Simulation summary

Within transition-state theory on RPBE//r2SCAN+rVV10, the reaction O-WF5* + GeH4 → O-WHF4* + GeH3F (ligand swap with a co-reactant; following O-H* + WF6 → O-WF5* + HF; the grafted W is bonded to one O of the surface) on α-cristobalite SiO2(101) with 4.9 single silanols per nm² (1.63 nm² cell) (remark: not checked against measurements; the products lie above the transition state) is found to have a log10 r (r in s⁻¹ per free site), from the gas phase at 1 Torr and 100 °C of -23.9, a log10 r (r in s⁻¹ per free site), from the gas phase at 1 Torr and 200 °C of -18.6, a log10 r (r in s⁻¹ per free site), from the gas phase at 1 Torr and 300 °C of -15.0 and a log10 r (r in s⁻¹ per free site), from the gas phase at 1 Torr and 400 °C of -12.5. Within transition-state theory on HSE06-D3(BJ)//r2SCAN+rVV10, the reaction Si2H6(g) → Si2H5* + H* (dissociative adsorption) at the two atoms of one dimer (bare Si and bare Si) on clean Si(001)-(2×1) with a single substitutional C in the top layer, at the nearest equivalent site not directly bonded to the reaction site (cell cross-section 2.36 nm² parallel to the surface) (remark: r2SCAN+rVV10 missed its lab check on barriers) is found to have a log10 r (r in s⁻¹ per free site), from the gas phase at 1 Torr and 600 °C of 4.6, a log10 r (r in s⁻¹ per free site), from the gas phase at 1 Torr and 800 °C of 4.1, a log10 r (r in s⁻¹ per free site), from the gas phase at 1 Torr and 1000 °C of 3.8, a log10 k_ads→TS (k in s⁻¹) at 400 °C of 10.7, a log10 k_ads→TS (k in s⁻¹) at 600 °C of 11.0 and a log10 k_ads→TS (k in s⁻¹) at 800 °C of 11.2. Within transition-state theory on ωB97M-V//r2SCAN+rVV10 with a CCSD(T) cluster correction, the reaction SiH4(g) + Cl* → H* + SiH3Cl(g) (exchange with a surface group; the two bonds swap partners) at a surface Ge atom next to Si on Cl-covered Si(001)-2×1 (2.36 nm² cell) (remark: not checked against measurements; other bonds change too) is found to have a log10 r (r in s⁻¹ per free site), from the gas phase at 1 Torr and 400 °C of -7.4, a log10 r (r in s⁻¹ per free site), from the gas phase at 1 Torr and 600 °C of -5.0, a log10 r (r in s⁻¹ per free site), from the gas phase at 1 Torr and 800 °C of -3.5 and a log10 r (r in s⁻¹ per free site), from the gas phase at 1 Torr and 1000 °C of -2.4. The reaction SiH4(g) → SiH3* + H* (dissociative adsorption) at the two atoms of one dimer (bare Si and bare Si) on otherwise Br-covered Si(001)-2×1 (2.36 nm² cell) was studied in transition-state theory on HSE06-D3(BJ)//r2SCAN+rVV10 (remark: r2SCAN+rVV10 missed its lab check on barriers), where its log10 r (r in s⁻¹ per free site), from the gas phase at 1 Torr and 800 °C equals 4.5, its log10 r (r in s⁻¹ per free site), from the gas phase at 1 Torr and 1000 °C equals 4.3, its log10 k_ads→TS (k in s⁻¹) at 400 °C equals 10.6, its log10 k_ads→TS (k in s⁻¹) at 600 °C equals 11.0, its log10 k_ads→TS (k in s⁻¹) at 800 °C equals 11.3 and its log10 k_ads→TS (k in s⁻¹) at 1000 °C equals 11.4. The reaction N-WF5* + NH3 → N-WF4(NH2)* + HF (co-reactant's ligand exchange; following N-H* + WF6 → N-WF5* + HF; the grafted W is bonded to one N of the surface; one surface proton has also moved) on (0001) surface of β-Si3N4 covered by 6.0 NH2 and 6.0 NH per nm² (cell cross-section 1.50 nm² parallel to the surface) was studied in transition-state theory on ωB97M-V//r2SCAN+rVV10 (remark: r2SCAN+rVV10 missed its lab check on barriers; the products lie above the transition state), where its log10 r (r in s⁻¹ per free site), from the gas phase at 1 Torr and 100 °C equals -5.5, its log10 r (r in s⁻¹ per free site), from the gas phase at 1 Torr and 200 °C equals -4.2, its log10 r (r in s⁻¹ per free site), from the gas phase at 1 Torr and 300 °C equals -3.3, its log10 r (r in s⁻¹ per free site), from the gas phase at 1 Torr and 400 °C equals -2.7, its log10 k_ads→TS (k in s⁻¹) at 100 °C equals -1.2 and its log10 k_ads→TS (k in s⁻¹) at 200 °C equals 1.3. Within transition-state theory on HSE06-D3(BJ)//r2SCAN+rVV10 with a CCSD(T) cluster correction, the etch step (*Ge)2(*GeCl)GeCl + HF(g) → (*Ge)2(*GeCl)GeF + HCl(g) (HF replacing Cl) on Cl-terminated Ge(100)-(2×1) (one Cl per dimer atom) (computational cell spanning 1.28 nm² in the surface plane) (remark: r2SCAN+rVV10 missed its lab check on barriers) is found to have a log₁₀ of the barrier-crossing rate (s⁻¹ per free site) from the gas phase at 25 °C and 1 Torr of -14.3, a log₁₀ of the barrier-crossing rate (s⁻¹ per free site) from the gas phase at 250 °C and 1 Torr of -7.0, a log₁₀ of the barrier-crossing rate (s⁻¹ per free site) from the gas phase at 600 °C and 1 Torr of -3.0 and a log10 of the elementary-step rate constant in s⁻¹ from the adsorbed state at T = 25 °C of -7.1.